unpassivated silicon (100) in the p(2×2) tilted-dimer structure, Cl atom (bonded to Si of the surface) of reacted SiMe2Cl2 (split into C2H6ClSi (on Si) and Cl (on Si)), coverage 0.85 × 10¹⁴ cm⁻² | PBEsol ΔSCF on r2SCAN+rVV10 geometries (remark: its lab check passed, but had no case like this; other products may be lower) | Cl 2p3/2 binding energy (referenced to the vacuum level of the adsorbate-free surface, calibrated to one measured line): 204.05 eV
tantalum (space group No. 229), substitutional Mg on the Ta site at the 1/2⟨111⟩ edge dislocation, 1/2⟨111⟩(110) slip system, dislocation line along ⟨112⟩, one defect every 8.0 Å along the dislocation | r2SCAN on PBEsol geometries (remark: this method missed its lab check) | binding energy to the dislocation (positive = attractive): 0.33 eV
ScPd (space group Pm-3m), averaged over orientations, single crystal with fully diffuse surfaces | r2SCAN + spin-orbit coupling + a Boltzmann size-effect model (remark: not checked against measurements; its bulk resistivity comes from a calculation that missed its lab check) | resistivity at 295 K for a film thickness of 5 nm: 18.7 micro-ohm cm | resistivity at 295 K for a film thickness of 10 nm: 14.5 micro-ohm cm | resistivity at 295 K for a film thickness of 20 nm: 12.4 micro-ohm cm | resistivity at 295 K for a film thickness of 50 nm: 11.2 micro-ohm cm
nickel monosilicide (space group No. 62), freestanding 0.84 nm (001) film, atomic layers: 12, termination: Si on Ni (both surfaces), as-cut outer layer spacing: 0.59 Å, adsorbate: Cl (ordered, top surface), coverage: 5.9 atoms/nm², temperature: 300 K, current direction: [010] | RPBE on rescaled r2SCAN geometries (remark: not checked against measurements) | ballistic Landauer conductance per width: 5.82 G₀/nm | ballistic conductance per unit cross-sectional area: 0.531 ×10¹⁵ S/m² | conductance per unit cross section relative to bulk in the ballistic limit: 0.943 | electrical conductivity normalized to the bulk value for the same constant relaxation time: 0.776
H at an interstitial site in amorphous In-Ga-Zn oxide (In:Ga:Zn = 1:3:2 at. ratio), EF at CBM, ½H2 as reference state, 168-atom structure no. 1 | DD-PBE0 (remark: a learned potential made the glass; not checked against measurements; includes a lasting rearrangement of the glass) | formation energy of a hydroxyl with two nearby trapped electrons at the most stable site in charge state -1: -0.50 eV
gas-phase reaction InF3(NH2Me) → InF3 + MeNH2 | ωB97M(2)//PBE0-D3(BJ) (remark: this method missed its lab check) | bond dissociation enthalpy at 298 K: 152.9 kJ mol⁻¹
amorphous SiO2 with 4.1 OH per nm², tetrakis(tert-butoxo)hafnium adsorbed on a full inhibitor layer of bis(dimethylamino)dimethylsilane (bound by SiMe2(NMe2)2 + H* → SiC4H12N* + C2H7N; 2.1 per nm²), 1.45 nm² cell | transition-state theory on rev-vdW-DF2//r2SCAN+rVV10 (remark: not checked against measurements; crowded by its periodic images; one patch of a glass that a learned potential made; the slab has a lower form; with estimated vibrations) | log10(k_des/s⁻¹) for molecular desorption at 150 °C: 11.9
amorphous InGaZnO4, In atom (bonded to 6 O; 2.60 Å from the defect) at an O vacancy holding two H (charge +2; as one H on metal and a hydroxyl; the missing O was bonded to 2 In, 1 Ga and 1 Zn; nearest metals In at 2.0 Å, Zn at 2.1 Å, Ga at 2.3 Å, In at 2.8 Å and Zn at 3.2 Å) | r²SCAN (remark: not checked against measurements; a learned potential made the glass; without the cell's charged background, about 0.2 eV higher per unit of positive charge; with the core hole its sign may differ) | initial-state In 1s core-level binding energy shift relative to the In average in the defect-free film: 0.37 eV | In 1s binding energy shift without final-state effects, relative to the same atom in the absence of the defect: 0.39 eV
SiHI* -> SiI* + H* on IrSi(011) with Si termination, in the b < a < c setting | r2SCAN+rVV10//rev-vdW-DF2 (remark: not checked against measurements; an adsorbate has partly split) | ΔrE for separately adsorbed species: 0.17 eV
Mo(110) under 1.5% of biaxial compression | r2SCAN+rVV10 | work function Φ: 4.82 eV
CH3NH(a) → CH3N(a) + H(a) on the Ru(0001) facet | r2SCAN+rVV10//rev-vdW-DF2 (remark: the same calculation in rev-vdW-DF2 missed its lab check) | activation barrier relative to the adsorbed reactant: 0.64 eV
SiGe (space group F-43m), recoiling Si atom, bonded to 4 Ge, 144-atom cell at 0 K, kicked about 3° off [111], 3° from pointing at a bonded neighbour, on a line that passes 0.1 Å from the Ge atom 2.4 Å ahead, one trajectory after a recoil of 15.7 eV | PBEsol on r2SCAN geometries (remark: not checked against measurements) | stored energy of the relaxed damage: 5.37 eV
ruthenium interstitial in amorphous SiBCN with 8% hydrogen, charge state q = 0, arithmetic mean over cells | PBEsol on r2SCAN geometries (remark: not checked against measurements; the glass is a bond-switching model; the guest binds to a flaw of the glass in some cells; a saddle is unconfirmed; may be too low, as a lower state was found) | barrier to diffuse 10 Å from its lowest-energy site: 3.96 eV
gaseous BCl2(SMe)⁻, doublet, anion of: dichloro(methanethiolato)borane | ωB97X-D3(BJ) | Hirshfeld charge of the boron atom: -0.13 e | Hirshfeld charge on each Cl atom: -0.28 e | Hirshfeld charge on the methanethiolato ligand: -0.31 e | Hirshfeld spin population ρ_spin(B): 0.64 | Hirshfeld spin population on each Cl atom: 0.10 | Hirshfeld spin population on the methanethiolato ligand: 0.16
amorphous WO3 with 4.1 OH per nm² (a model of tungsten's native oxide) versus methylated amorphous SiO2 (a model of SiOCH), with 2.8 Si-CH3 and 1.4 OH per nm², initial uptake of bis(ethylcyclopentadienyl)ruthenium after the inhibitor butylphosphonic acid (100 Pa; a layer with a one-molecule gap in each cell wherever it stays, which leaves SiOCH with none), precursor partial pressure 10 Pa | transition-state theory on r2SCAN+rVV10 (no better than guessing on published processes) (remark: this method missed its lab check on sticking probabilities; first steps on ideal surfaces, not a film's selectivity; one patch of a glass that a learned potential made; the limits are for a further step that takes 1 s or no time; the slab may have a lower form; this approach missed its lab check on selectivity; uptake on SiOCH may be too high; uptake on oxidised W is rough) | lower limit of log10 of the uptake rate on oxidised W over that on SiOCH at 150 °C: 12.8 | upper bound on log10(rox-W/r_SiOCH) at 150 °C: 22.8
wurtzite gallium nitride (space group No. 186), interstitial tungsten atom (W_i), charge +3, spin 1/2, about Cs symmetry, nucleus: Ga with 4 N at 1.88 to 2.10 Å and 1 Ga at 2.49 Å, 3.75 Å from the atom with the most spin, mean of 2 alike | PBEsol on HSE06 geometries (remark: the isotropic part lacks core polarization) | isotropic hyperfine parameter a(⁶⁹Ga): 37.2 MHz | ⁶⁹Ga anisotropic hyperfine parameter b (A∥ = a + 2b): 1.55 MHz
Lu2ReC2 (space group Pnma), r2SCAN structure, axes b < a < c | HSE06 + Boltzmann transport with a constant mean free path (remark: the same calculation in r2SCAN missed its lab check) | single-band carrier concentration at 295 K from the absolute value of the mean RH: 1.73 ×10²² cm⁻³ | Hall mobility per nanometre of carrier mean free path (T = 295 K): 1.39 cm² V⁻¹ s⁻¹
the fourth transition state in the aqueous cleavage of the Si-N bond of Si(NH2)(OH)2-NH2 (a cluster model of silicon nitride) by HF with H3O⁺, 3 further explicit waters, etchant at 1 mol/L, its parts already together, associative path; at this point: Si-O breaks | ωB97M-V/SMD//B3LYP-D4 | bond order (Wiberg) of the Si–N linkage to the departing fragment: 0.47 | net atomic charge of the silicon centre from intrinsic atomic orbitals: 1.91 e | net atomic charge of the leaving N from IAO population analysis: -0.76 e
the aqueous equilibrium [TiO(H2O)5]²⁺ + C2H5NO2 ⇌ [TiO(C2H5NO2)(H2O)4]²⁺ + H2O, ligand, in any protonation state: glycinate | LC-ωPBE-D3(BJ)/SMD//B3LYP-D4 with no outer waters (remark: not checked against measurements, and ωB97M-V/SMD's mean absolute error on binding constants is 8.1 log units) | decadic logarithm of Keq at 25 °C: 4.5
Al grown pseudomorphically on monolayer MoS2 | r2SCAN+rVV10 (remark: this method missed its lab check on wetting) | energy per atom to add ML 1, referenced to strain-free bulk metal (negative if wetting): 1.06 eV | energy cost per atom of growing monolayer 2 from strain-free bulk metal: 0.28 eV | energy cost per atom of growing monolayer 3 from strain-free bulk metal: 0.15 eV | Δγ = (EML/sub − E_sub − N E_bulk)/A: 1.95 J m⁻² | first-layer binding energy per atom with respect to isolated gas-phase atoms (positive if bound): 2.68 eV
Ga2O3 with an amorphous structure, O atom (bonded to 3 Ga; 2.82 Å from the defect) at an O vacancy (charge +2; the missing O was bonded to 3 Ga; nearest metals Ga at 2.3 Å, Ga at 2.4 Å, Ga at 2.7 Å, Ga at 3.0 Å and Ga at 3.3 Å) | HSE06 on r2SCAN geometries (remark: such values missed their lab check; a learned potential made the glass) | nuclear quadrupole coupling constant C_Q of ¹⁷O: 5.61 MHz
InAs (F-43m) with Te on 6.25% of the As sites (1.1×10²¹ cm⁻³), periodic array of neutral dopants, at the undoped r2SCAN+rVV10 lattice, no spin-orbit coupling | HSE06 on r2SCAN geometries (remark: not checked against measurements) | VBM shift upon doping, with host-core alignment: -0.103 eV | retained spectral weight at the valence band maximum (VBM): 99 % | fraction of the valence band edge state on tellurium: 5.2 % | conduction-band shift ΔEc relative to the undoped crystal, aligned at the host cores: -0.069 eV | remaining spectral weight at the bottom of the conduction band: 99 % | Te character of the CBM: 2.0 %
fivefold-coordinated site on GaF3(01-12), reaction Ga* + 3 F* → Ga vacancy + GaF3(g) at a top Ga atom (originally bonded to 5 F), 2.01 nm² slab cell | ωB97M-V//r2SCAN+rVV10 (remark: not checked against measurements) | desorption energy (E_des) of the etch product: 4.55 eV
C49 hafnium digermanide, crystal structure from r2SCAN, cell edges c, a, b in order of increasing length | LAK + Boltzmann transport with a constant mean free path (remark: not checked against measurements) | orbital magnetoresistance with the field perpendicular to the current (three-axis average, field × mean free path = 100 T nm): 3.0 % | orbital magnetoresistance with the field perpendicular to the current (three-axis average, field × mean free path = 1000 T nm): 71 % | longitudinal orbital MR ratio [ρ(B) − ρ(0)]/ρ(0) at Bℓ = 100 T nm, three-axis mean: 2.0 % | longitudinal orbital MR ratio [ρ(B) − ρ(0)]/ρ(0) at Bℓ = 1000 T nm, three-axis mean: 37 %